Computed values

At the r2SCAN+rVV10 level, tetragonal ScVO4(101)/cubic AlP(110) shows an interfacial work of separation of 1.02 J/m², a minimum interfacial distance of 1.85 Å and an interfacial dipole energy of -1.58 eV.
According to HSE06 with r2SCAN's spin-orbit shift, 1L-MgCl2/1L-PdS2 has a calculated energy gap of PdS2 of 2.21 eV and a calculated energy gap of MgCl2 of 7.44 eV.
According to r2SCAN+rVV10, NaCl-type LiH(100)/tetragonal AlInAs2(112) [zincblende (110)] has an interfacial work of separation of 0.554 J/m², a minimum interfacial distance of 1.72 Å and an interfacial dipole energy of -2.05 eV.
At the r2SCAN+rVV10 level, orthorhombic Gd3NbO7(100)/cubic Si(110), fit 2 shows an interfacial work of separation of 1.66 J/m², a minimum interfacial distance of 1.65 Å and an interfacial dipole energy of -3.18 eV.